{"compound": "CaNi4Si4", "space_group": "I4/m, No. 87", "method": "r2SCAN", "modulus of elasticity in shear [GPa]": 59.4, "Young's modulus [GPa]": 156, "Poisson's ratio σ": 0.31, "density ρ [g/cm³]": 4.93, "incompressibility K [GPa]": 138, "universal anisotropy factor AU": 2.2}
{"compound": "filled skutterudite Fe4P12Sm", "method": "r2SCAN", "modulus of elasticity in shear [GPa]": 129, "Young's modulus [GPa]": 307, "Poisson's ratio σ": 0.19, "density ρ [g/cm³]": 5.27, "incompressibility K [GPa]": 166, "universal anisotropy factor AU": 0.01}
{"compound": "Sc5Si2Te", "space_group": "I4/mcm", "method": "r2SCAN", "modulus of elasticity in shear [GPa]": 48.8, "Young's modulus [GPa]": 122, "Poisson's ratio σ": 0.25, "density ρ [g/cm³]": 4.10, "incompressibility K [GPa]": 82.5, "universal anisotropy factor AU": 0.37}
{"compound": "garnet-type Fe2Ge3Mn3O12", "method": "r²SCAN+U", "modulus of elasticity in shear [GPa]": 58.2, "Young's modulus [GPa]": 154, "Poisson's ratio σ": 0.32, "density ρ [g/cm³]": 5.14, "incompressibility K [GPa]": 145, "universal anisotropy factor AU": 0.02}
{"compound": "CuLaZr2", "space_group": "P4mm, No. 99", "method": "r2SCAN", "modulus of elasticity in shear [GPa]": 33.7, "Young's modulus [GPa]": 87.1, "Poisson's ratio σ": 0.29, "density ρ [g/cm³]": 6.78, "incompressibility K [GPa]": 70.3, "universal anisotropy factor AU": 0.27}
{"compound": "H4Li4Rh", "space_group": "I4/m, No. 87", "method": "r2SCAN", "modulus of elasticity in shear [GPa]": 28.9, "Young's modulus [GPa]": 70.5, "Poisson's ratio σ": 0.22, "density ρ [g/cm³]": 2.81, "incompressibility K [GPa]": 42.1, "universal anisotropy factor AU": 1.8, "lab value": "density = 2.707 g/cm³ (tetragonal, single crystal, single-crystal X-ray diffraction)"}
{"compound": "Au6CrIn", "space_group": "P4/mmm, No. 123", "method": "r2SCAN", "modulus of elasticity in shear [GPa]": 22.4, "Young's modulus [GPa]": 63.7, "Poisson's ratio σ": 0.42, "density ρ [g/cm³]": 15.8, "incompressibility K [GPa]": 131, "universal anisotropy factor AU": 0.47}
{"compound": "MgFe6Ga6", "space_group": "Immm", "method": "r2SCAN", "modulus of elasticity in shear [GPa]": 63.3, "Young's modulus [GPa]": 161, "Poisson's ratio σ": 0.27, "density ρ [g/cm³]": 7.10, "incompressibility K [GPa]": 117, "universal anisotropy factor AU": 0.81}
{"compound": "ordered Ba0.75Sr0.25Pt2", "space_group": "R3m, No. 160", "method": "r2SCAN", "modulus of elasticity in shear [GPa]": 45.3, "Young's modulus [GPa]": 121, "Poisson's ratio σ": 0.33, "density ρ [g/cm³]": 13.6, "incompressibility K [GPa]": 119, "universal anisotropy factor AU": 0.11}
{"compound": "Pt2RhSn", "space_group": "P4/mmm, No. 123", "method": "r2SCAN", "modulus of elasticity in shear [GPa]": 91.9, "Young's modulus [GPa]": 243, "Poisson's ratio σ": 0.32, "density ρ [g/cm³]": 16, "incompressibility K [GPa]": 225, "universal anisotropy factor AU": 0.12}
{"compound": "Fe2InSnO6", "space_group": "P1", "method": "r²SCAN+U", "modulus of elasticity in shear [GPa]": 68.0, "Young's modulus [GPa]": 182, "Poisson's ratio σ": 0.34, "density ρ [g/cm³]": 6.37, "incompressibility K [GPa]": 182, "universal anisotropy factor AU": 0.18}
{"compound": "La9Ni5O19", "space_group": "Fmm2, No. 42", "method": "r²SCAN+U", "modulus of elasticity in shear [GPa]": 60.3, "Young's modulus [GPa]": 157, "Poisson's ratio σ": 0.30, "density ρ [g/cm³]": 6.51, "incompressibility K [GPa]": 132, "universal anisotropy factor AU": 0.25}
{"compound": "La2SiTe", "space_group": "R-3m", "method": "r²SCAN+rVV10", "modulus of elasticity in shear [GPa]": 32.9, "Young's modulus [GPa]": 82.8, "Poisson's ratio σ": 0.26, "density ρ [g/cm³]": 5.55, "incompressibility K [GPa]": 56.7, "universal anisotropy factor AU": 1.3}
{"compound": "Rh3Sr2Zn", "space_group": "R-3m, No. 166", "method": "r2SCAN", "modulus of elasticity in shear [GPa]": 36.8, "Young's modulus [GPa]": 98.4, "Poisson's ratio σ": 0.34, "density ρ [g/cm³]": 7.97, "incompressibility K [GPa]": 99.7, "universal anisotropy factor AU": 0.31}
{"compound": "As3La4S", "space_group": "Cmmm, No. 65", "method": "r²SCAN+rVV10", "modulus of elasticity in shear [GPa]": 45.2, "Young's modulus [GPa]": 113, "Poisson's ratio σ": 0.25, "density ρ [g/cm³]": 5.94, "incompressibility K [GPa]": 75.4, "universal anisotropy factor AU": 0.99}
{"compound": "AgMg6Zn2", "space_group": "P-3m1, No. 164", "method": "r2SCAN", "modulus of elasticity in shear [GPa]": 17.8, "Young's modulus [GPa]": 48.0, "Poisson's ratio σ": 0.34, "density ρ [g/cm³]": 3.72, "incompressibility K [GPa]": 51.5, "universal anisotropy factor AU": 8.3}
{"compound": "Sb2Sc5Sn2", "space_group": "Cmce, No. 64", "method": "r2SCAN", "modulus of elasticity in shear [GPa]": 40.0, "Young's modulus [GPa]": 102, "Poisson's ratio σ": 0.27, "density ρ [g/cm³]": 5.44, "incompressibility K [GPa]": 73.5, "universal anisotropy factor AU": 0.37}
{"compound": "Y3Rh9In3Si2", "space_group": "P-62m", "method": "r2SCAN", "modulus of elasticity in shear [GPa]": 62.7, "Young's modulus [GPa]": 166, "Poisson's ratio σ": 0.32, "density ρ [g/cm³]": 9.21, "incompressibility K [GPa]": 158, "universal anisotropy factor AU": 0.65}
{"compound": "FeB-type PtY", "space_group": "Pnma, No. 62", "method": "r2SCAN", "modulus of elasticity in shear [GPa]": 34.9, "Young's modulus [GPa]": 94.7, "Poisson's ratio σ": 0.36, "density ρ [g/cm³]": 10.7, "incompressibility K [GPa]": 109, "universal anisotropy factor AU": 0.55}
{"compound": "MgAgAl", "space_group": "Imma", "method": "r2SCAN", "modulus of elasticity in shear [GPa]": 47.2, "Young's modulus [GPa]": 119, "Poisson's ratio σ": 0.26, "density ρ [g/cm³]": 4.88, "incompressibility K [GPa]": 82.4, "universal anisotropy factor AU": 0.44}
{"compound": "Eu3LiO4", "space_group": "Pnma, No. 62", "method": "r2SCAN", "modulus of elasticity in shear [GPa]": 57.1, "Young's modulus [GPa]": 144, "Poisson's ratio σ": 0.26, "density ρ [g/cm³]": 7.69, "incompressibility K [GPa]": 99.0, "universal anisotropy factor AU": 0.08, "lab value": "density = 7.51 g/cm³ (single crystal, X-ray density)"}
{"compound": "AlCr2O6V", "space_group": "R3, No. 146", "method": "r²SCAN+U", "modulus of elasticity in shear [GPa]": 123, "Young's modulus [GPa]": 313, "Poisson's ratio σ": 0.28, "density ρ [g/cm³]": 4.84, "incompressibility K [GPa]": 236, "universal anisotropy factor AU": 0.04}
{"compound": "CoRhF6", "space_group": "P-1", "method": "r²SCAN+U", "modulus of elasticity in shear [GPa]": 30.3, "Young's modulus [GPa]": 72.2, "Poisson's ratio σ": 0.19, "density ρ [g/cm³]": 4.72, "incompressibility K [GPa]": 36.0, "universal anisotropy factor AU": 2.8}
{"compound": "stannite Cu2CdSnS4", "space_group": "I-42m", "method": "r2SCAN", "modulus of elasticity in shear [GPa]": 25.6, "Young's modulus [GPa]": 68.5, "Poisson's ratio σ": 0.34, "density ρ [g/cm³]": 4.76, "incompressibility K [GPa]": 71.9, "universal anisotropy factor AU": 0.98, "lab value": "density = 4.75 g/cm³ (tetragonal, experimental)"}